First-principles data

r²SCAN+rVV10 gives L12 Pt$_3$Sc [Pm-3m] a bulk modulus of 227 GPa.

GGA-PBEsol gives the gallium aluminum nitride GaAl$_2$N$_3$ [P3m1] (remark: without LO-TO splitting) a highest zone-center phonon of 772 cm⁻¹.

PET-OMAD-S (machine-learned potential) gives ordered NbAs$_{0.5}$P$_{0.5}$ [Imm2] a shear modulus (Hill average) of 85.03 GPa and a Young's modulus (Hill average) of 218.0 GPa.

GGA-PBEsol gives the sodium lithium copper sulfide Na$_6$LiCuS$_4$ [C2/m] (remark: doubtful) a hole mass (harmonic mean over directions) of 2.344 m_e.

DFT-LDA gives Hf3SnO8 [P-43m] a density of 10.18 g/cm³ and a mean distance to the nearest neighbour of 2.041 Å.

GGA-PBEsol predicts that Zn$_3$BN$_3$ [P4/mmm] has a density of states within about 0.2 eV of the Fermi level of 0.069 states/eV per atom.

GGA-PBE predicts that a 2D slab of ReSSe (remark: doubtful) has a work function of 4.1 eV.

GGA-PBEsol gives MnFe2Co3 [Pmmm] (remark: doubtful) a density of 9.161 g/cm³, a mean distance to the nearest neighbour of 2.427 Å, a lattice constant a of 2.447 Å, a lattice constant b of 3.461 Å, a lattice constant c of 7.351 Å and a mean distance from the Co site to its 12 nearest neighbours of 2.448 Å.